{"compound": "Pr2ScGaO6", "space_group": "#14", "method": "DFT (r2SCAN)", "atomic volume [Å^3/atom]": 12.4}
{"compound": "PdHf7Ge16O48", "space_group": "#3", "method": "DFT (r2SCAN)", "atomic volume [Å^3/atom]": 13.8}
{"compound": "ScRh3Ge2", "space_group": "Imma", "method": "DFT (LDA)", "atomic volume [Å^3/atom]": 15.7}
{"compound": "Sc4Bi3Sb", "space_group": "#221", "method": "r2SCAN+rVV10", "atomic volume [Å^3/atom]": 26.4}
{"compound": "ordered Cs0.5Rb0.5VF3", "space_group": "#194", "method": "r2SCAN+U", "atomic volume [Å^3/atom]": 16.8}
{"compound": "Pd2Cu8AgAu13", "space_group": "#35", "method": "DFT (r2SCAN)", "atomic volume [Å^3/atom]": 15.3}
{"compound": "Cs2BeO2", "space_group": "I4/mmm", "method": "DFT (r2SCAN)", "atomic volume [Å^3/atom]": 24.4}
{"compound": "Y3Ga3Ti2O12", "space_group": "Ia-3d", "method": "DFT (r2SCAN)", "atomic volume [Å^3/atom]": 11.9}